First-principles data

Compound & Space group & Case & Theory & Result \\
\hline
As2BaSb & C2/m & at 2 GPa & SG4 & electronic density of states near the Fermi level (within about 0.2 eV) 0.169 states/eV per atom \\
CoNiY2 & P4/mmm & - & r²SCAN & electronic density of states near the Fermi level (within about 0.2 eV) 0.498 states/eV per atom; average vF 5.382 10⁵ m/s; spin polarization P close to the Fermi level 28.94 %; polycrystalline shear modulus in the Voigt-Reuss-Hill approximation 47.11 GPa; Young's modulus (Voigt–Reuss–Hill average) 118.7 GPa; single-crystal elastic constant C11 166.2 GPa \\
C2CoPu & Amm2 & +1.5% isotropic strain within the (001) plane & vdW-DF2 & electronic density of states near the Fermi level (within about 0.2 eV) 1.456 states/eV per atom; average vF 0.879 10⁵ m/s; spin polarization P close to the Fermi level 90.68 %; largest on-site spin moment 5.071 μ_B \\
AuCu2GeTe4 & I-42m & - & DFT-LDA & electronic density of states near the Fermi level (within about 0.2 eV) 0.469 states/eV per atom \\